{"formula": "Mo_Se point defect in suspended monolayer 2H-WSe₂", "xc": "hybrid DFT (HSE06)", "remark": "such sites, shapes and spins missed their lab check", "net spin moment (charge +1) [μB]": 1, "distance from the Mo atom to its nearest neighbour, W (charge +1) [Å]": 2.54, "Bader charge of the Mo atom (charge +1) [e]": 0.50, "net spin moment (charge 0) [μB]": 2, "distance from the Mo atom to its nearest neighbour, W (charge 0) [Å]": 2.61, "Bader charge of the Mo atom (charge 0) [e]": 0.44}